HSE06 run on scandium indium telluride ScInTe3 [Cmc21, #36], Te-on-In antisite (Te_In) finished: ε(+1/0) − Ev = 0.50 eV, Ec − ε(+1/0) = 0.66 eV, ε(0/−1) − Ev = 0.64 eV, Ec − ε(0/−1) = 0.52 eV